DFT results

Ba2SnTiO6 [Fm-3m], Ta incorporated on the Sn sublattice (Ta_Sn), substitution level 1/4
functional: r²SCAN
remark: doubtful
net spin moment of the cell: 0.332 μB
largest spin moment on one atom: 0.090 μB

ordered W0.5Mo0.5Se2 [P-6m2], neutral Se antisite on the W site (Se_W), cell size N_atoms = 24
functional: mBJ
remark: doubtful
net spin moment of the cell: 0.125 μB
largest spin moment on one atom: 0.102 μB

KCuO [I4/mmm], neutral interstitial Cu (Cu_i), cell size N_atoms = 36
functional: PW91
net spin moment of the cell: 1 μB
largest spin moment on one atom: 0.403 μB

LiSr2CoN2 [P42/mnm], Ca substituting for Li, 1 in 4
functional: PBE
remark: doubtful: the moment doesn't fit the electron count, so bands are partly filled on this k-mesh
net spin moment of the cell: 7.222 μB
largest spin moment on one atom: 1.506 μB

corundum-type Ga2O3, N incorporated on the O sublattice (N_O), N doping level: 16.7%
functional: r²SCAN
net spin moment of the cell: 1 μB
largest spin moment on one atom: 0.621 μB

CaO [I4/mmm], neutral interstitial Li atom (Li_i), +3% biaxial strain in the (001) plane, 32-atom supercell
functional: vdW-DF-C09
remark: doubtful
net spin moment of the cell: 0.039 μB
largest spin moment on one atom: 0.003 μB

ReSTe [I-4m2], neutral S monovacancy (V_S), cell size N_atoms = 24
functional: PBE0
remark: doubtful
net spin moment of the cell: 0.500 μB
largest spin moment on one atom: 0.780 μB

Hf2SnS6 [P-3m1], neutral S vacancy (site 1 of 3), 36-atom cell
functional: r2SCAN+D3(BJ)
remark: doubtful: the moment doesn't fit the electron count, so bands are partly filled on this k-mesh
net spin moment of the cell: 1.154 μB
largest spin moment on one atom: 0.157 μB

Li3AlH6 [R-3], Hg substituting for Al (site 2 of 2), 1 in 4
functional: r²SCAN
net spin moment of the cell: 1 μB
largest spin moment on one atom: 0.111 μB

Mg2Cd4S5Se [P3m1], In incorporated on the Mg sublattice (In_Mg) (next to 1 S and 3 Se), substitution level 1/6
functional: PBE
remark: doubtful: the moment doesn't fit the electron count, so bands are partly filled on this k-mesh
net spin moment of the cell: 0.778 μB
largest spin moment on one atom: 0.177 μB

NiPS3 [C2/m], neutral S-on-Ni antisite, 30-atom cell
functional: rev-vdW-DF2
net spin moment of the cell: 1.998 μB
largest spin moment on one atom: 1.068 μB

Sr2HfRuO6 [I4/m], Cl incorporated on the O sublattice (Cl_O) (6-fold site), Cl doping level: 16.7%
functional: r²SCAN
net spin moment of the cell: 1.004 μB
largest spin moment on one atom: 0.785 μB

Na2Mn3O7 [P-1], N incorporated on the O sublattice (N_O) (site 5 of 7), substitution level 1/14
functional: PBEsol
net spin moment of the cell: 17 μB
largest spin moment on one atom: 2.358 μB

CsGaS2-mC16 [C2/c], neutral Cs interstitial, 32-atom cell
functional: LDA
net spin moment of the cell: 0.983 μB
largest spin moment on one atom: 0.423 μB

ScCu2GaO4 [P-3m1], Cd incorporated on the Ga sublattice (Cd_Ga), substitution level 1/4
functional: r2SCAN+D3(BJ)
net spin moment of the cell: 1 μB
largest spin moment on one atom: 0.115 μB

zinc-blende HgTe, Bi incorporated on the Te sublattice (Bi_Te), Bi doping level: 25%
functional: r2SCAN+D3(BJ)
remark: doubtful
net spin moment of the cell: 0.400 μB
largest spin moment on one atom: 0.068 μB

In2GaAl3N6 [P3m1], C incorporated on the N sublattice (C_N) (site 4 of 6), substitution level 1/18
functional: PBE
net spin moment of the cell: 1 μB
largest spin moment on one atom: 0.340 μB

GePtS2Se2, Sb substituting for Se in a sheet, 1 in 12
functional: HSE06
remark: doubtful
net spin moment of the cell: 1 μB

In2AlAs2Sb [P3m1], Si incorporated on the Sb sublattice (Si_Sb), 1 in every 4, with -1.6% equibiaxial strain parallel to (0001) in the ordered crystal's frame
functional: LDA
remark: doubtful
net spin moment of the cell: 0.001 μB
largest spin moment on one atom: 0.000 μB

Ga2PAs [P3m1], neutral As vacancy, 36-atom cell
functional: HSE03
remark: doubtful
net spin moment of the cell: 1 μB

ordered In0.75Ga0.25Te0.25Se0.75 [P3m1], Si incorporated on the Ga sublattice (Si_Ga), substitution level 1/4
functional: PBEsol+D3
remark: doubtful
net spin moment of the cell: 0.333 μB
largest spin moment on one atom: 0.058 μB

B2SbAs [R3m], neutral B monovacancy (V_B) (next to 1 As and 3 Sb), cell size N_atoms = 32
functional: LAK
remark: doubtful
net spin moment of the cell: 0.259 μB
largest spin moment on one atom: 0.079 μB

GaAlN2 [P3m1], neutral Ga vacancy, 36-atom cell
functional: PBEsol
remark: doubtful: the moment doesn't fit the electron count, so bands are partly filled on this k-mesh
net spin moment of the cell: 2.119 μB
largest spin moment on one atom: 0.396 μB

trirutile CoTa2O6, neutral Co antisite on the Ta site (Co_Ta), cell size N_atoms = 36
functional: PBEsol
net spin moment of the cell: 14 μB
largest spin moment on one atom: 2.752 μB